Calculated properties

formula, symmetry, system, theory, work function [eV]
LaIrSi3(100) slab, I4mm, 6.4 Å thin film, vdW-DF2, 3.90
TiSi2-type TiGe2(100) slab, -, 3.7 Å thin film, PBEsol, 4.07